First-principles data

When a surface Hf atom (bonded to 6 O; 1.5 Å below the adsorbate-free surface's top heavy atom) beside the adsorbed product of the step O-H* + (O)2HfCl2* → (O)3HfCl* + HCl (earlier: HfCl4 binds at O-H and loses Cl as HCl, then the grafted group loses Cl as HCl to another O-H) on hydroxylated monoclinic HfO2(001), with 7.6 bridging OH per nm² (coverage 0.95 per nm²) is calculated with HSE06 ΔSCF on r2SCAN+rVV10 geometries (remark: its lab check passed, but had no case like this; its calibration, in a metal, may not carry over; the product may have lower forms; less sure for a transition metal in a compound), the core-level Hf 4f7/2 binding energy (from the vacuum level of the adsorbate-free surface, calibrated to one measured line) is 21.14 eV.